First-principles data

beta-trisilicon tetranitride (space group P63/m), pair made of a nitrogen vacancy and a hafnium atom occupying a silicon lattice site, charge -2, spin 1/2, on the N site with 3 Si at a mean 1.74 Å, about Cs symmetry, nucleus: Hf with 3 N at 2.06 to 2.07 Å, part of the defect and with the most spin
functional: hybrid DFT (HSE06)
net spin on the atom (in its Voronoi cell): 0.458 electrons
net s spin on the atom (in its PAW sphere): 0.002 electrons
net p spin on the atom (in its PAW sphere): 0.010 electrons
net d spin on the atom (in its PAW sphere): 0.302 electrons

monoclinic HfO2 (space group P21/c), Zr on Hf's site next to interstitial H, charge 0, spin 1/2, about C1 symmetry, nucleus: Hf with 7 O at 2.04 to 2.26 Å, 5.67 Å from the atom with the most spin
functional: r²SCAN on HSE06 geometries
remark: this charge is never the stable one
net spin on the atom (in its Voronoi cell): 0.005 electrons